At the r2SCAN level, Al_C at a Lomer edge dislocation in C (#227) (Burgers vector 1/2⟨110⟩, line along ⟨110⟩, glide plane (001), core structure: 5/7 ring, one defect per 10.1 Å of line) (remark: the crystal between the cell's cores is strongly sheared) shows a nearest-neighbor distance of Al in bulk, q = -1 of 1.77 Å and a net charge on the aluminum atom from Löwdin population analysis, for the bulk defect with total charge -1 of 1.05 e.
At the transition-state theory on RPBE//r²SCAN+rVV10 level, the ligand transfer F* + HCOOH → HCOO* + HF, which hands HCOO to a top Zn atom (originally bonded to 5 F) on ZnF<sub>2</sub>(110) (1.65 nm² cell) (remark: r2SCAN+rVV10 missed its lab check on barriers) shows a log10 of the unimolecular rate constant in s⁻¹ at 150 °C, adsorbed state to transition state of -0.9, a log10 of the unimolecular rate constant in s⁻¹ at 250 °C, adsorbed state to transition state of 1.6 and a log10 of the unimolecular rate constant in s⁻¹ at 350 °C, adsorbed state to transition state of 3.2.
According to r²SCAN on HSE06 geometries, a strontium-for-zirconium substitution neighboring a silicon-for-zirconium substitution (Sr<sub>Zr</sub>–Si<sub>Zr</sub>) in baddeleyite (ZrO<sub>2</sub>) (charge -1, spin 1/2, about C1 symmetry, nucleus: Zr with 7 O at 2.08 to 2.27 Å, 2.27 Å from the atom with the most spin) (remark: this charge is never the stable one; the isotropic part is numerically unsure by about 3 MHz; the isotropic part lacks core polarization; in a test radical the isotropic part was over 25% off the all-electron value) has a ⁹¹Zr isotropic hyperfine coupling constant of 9.78 MHz.
According to r2SCAN, an In atom (bonded to 6 O at 2.09 to 2.54 Å) in non-crystalline In–Ga–Zn oxide with [In]:[Ga]:[Zn] = 3:1:1 (defect-free, quenched sample 8) (remark: such values missed their lab check, which had only other elements; a learned potential made the glass; the sign means little, as η is near 1) has a ¹¹⁵In quadrupolar coupling constant C_Q of 185 MHz and a η (EFG) of 0.97.
According to r²SCAN+rVV10, an isolated Al adatom on Cu(100) under 1.5% biaxial compressive strain (remark: this method missed its lab check on metal adatoms) has a ΔE<sub>ads</sub> from the free atom (negative = exothermic) of -3.749 eV.
According to RPBE//rev-vdW-DF2, CH<sub>3</sub>CH<sub>2</sub>OH(ad) → CH<sub>3</sub>CH<sub>2</sub>O(ad) + H(ad) on Cp/Ir(111) (Cp precoverage 1.9 × 10¹⁴ cm⁻²) (1.61 nm² cell) (remark: the layer has a lower arrangement that the search missed; the reactant is unbound in this method, so this means little) has an energy barrier for the surface reaction from the adsorbed initial state of 0.70 eV.
According to HISS + one-dimensional multiphonon theory with HSE06 coupling, a zinc-for-silicon substitution (Zn<sub>Si</sub>) in 3C-SiC (net spin 2 μB at charge 0 and 1 μB at charge -1) (remark: from an extrapolated curve; other routes probably dominate; such values missed their lab check badly, and real capture can be far faster) has a hole capture cross-section σ<sub>p</sub> at room temperature via direct multiphonon emission, defect charge q = -1 before capture of 2.6e-16 cm².
According to binary-encounter-Bethe (BEB) theory on Hartree-Fock orbitals with an ωB97M-V threshold, gaseous BMe3(PMe3) (name: trimethyl(trimethylphosphine)boron) (remark: not checked against measurements) has a total ionisation cross section σ<sub>ion</sub> for 70 eV electrons of 23.3 Å², a total ionisation cross section σ<sub>ion</sub> for 100 eV electrons of 22.5 Å², a total ionisation cross section σ<sub>ion</sub> for 200 eV electrons of 17.5 Å², a total ionisation cross section σ<sub>ion</sub> for 500 eV electrons of 10.1 Å² and a total ionisation cross section σ<sub>ion</sub> for 1000 eV electrons of 6.07 Å².